Simulation summary

According to HSE06 hybrid DFT, Ta₂Mn₃Si [P6₃/mmc] (remark: doubtful: it includes the strain energy of another functional's geometry) has a formation energy of 0.2 eV/atom.
According to HSE06 hybrid DFT, a (100) slab of IrCo₇Ni₂ [C2/m] (6.2 Å thick layer) (remark: doubtful: it includes the strain energy of another functional's geometry) has a specific surface energy of 2.2 J m⁻².
At the TM level, the (11-20) surface of Cs3F2Cl [P-3m1] (11.0 Å film) (remark: doubtful: it includes the strain energy of another functional's geometry) shows a specific surface energy of 0.3 J m⁻².
According to r²SCAN+SOC, the (001) surface of Sc4FeBi [C2/c] (7.7 Å film) has a DOS within ~0.2 eV of E_F of 0.958 states/eV per atom.
According to DFT (PBEsol), the (100) surface of TmCo2B2C [I4/mmm] (6.9 Å film) has an average distance from each atom to its closest neighbor of 1.806 Å, a height difference between the highest and lowest nuclei in the film of 5.435 Å and a minimum interatomic distance of 1.455 Å.
According to HSE06 hybrid DFT, a neutral vacant W site (4-fold site) in YAgW₂O₈ [C2/m] (periodic cell with 24 atoms) has a computed largest eigenvalue gap in the neighborhood of the Fermi level of 2.116 eV, a computed E_gap (HOMO-LUMO) of 2.116 eV, a total spin magnetic moment of the cell of 2 Bohr magnetons and a largest atomic spin magnetic moment of 1.269 Bohr magnetons.
According to MS0, a Pb substitutional on Sb in Hf₃Zr₃AuSb₂ [P31m] (sublattice concentration 1/6) (remark: doubtful: it includes the strain energy of another functional's geometry) has an energy of substitution of 1.2 eV.
According to SCAN+rVV10, neutral Pd on the Pt site (site 1 of 4) in Pt₉Pd₂Au [P4/mmm] (pure-element reservoirs, 24-atom supercell) (remark: doubtful: it includes the strain energy of another functional's geometry) has a formation energy E_f of -0.3 eV.
At the DFT (PBEsol) level, a Tl substitutional on Al in Sr₂Pd₄Zn₃Al [P4̄m2] (sublattice concentration 1/4) shows a DOS within ~0.4 eV of E_F of 0.400 states/eV per atom.
At the r²SCAN+SOC level, a (100) slab of Sn₂HgS₃ [I4/mmm] (8.1 Å thick layer) shows a computed energy band gap of 1.5 eV.
According to PET-OMat-S (machine-learned potential), Ti₈AlS₉ [R3m] (long dopant–dopant distance) (remark: doubtful: the cell, or its vacuum, may be too small for this result) has an E_int of the pair (< 0 for attraction) of 0.051 eV.
At the r²SCAN+rVV10 level, a (100) slab of CsH₂I [Pmmn] (10.8 Å thick layer) shows a specific surface energy of 0.2 J m⁻².